With DFT-r2SCAN, we obtain for the 11 non-hydroxyl O atoms (those within 4 Å of the defect) at interstitial H (charge +1; as a hydroxyl; nearest metals In at 2.8 Å, In at 2.9 Å, In at 2.9 Å, In at 3.0 Å and In at 3.0 Å) in amorphous InGaZnO_x (In/Ga/Zn molar ratio 10/1/1) (remark: not checked against measurements; a learned potential made the glass; includes a lasting rearrangement of the glass; without the cell's charged background, about 0.2 eV higher per unit of positive charge) a site-averaged initial-state O 1s CLBE shift relative to the same sites without the defect of -0.12 eV.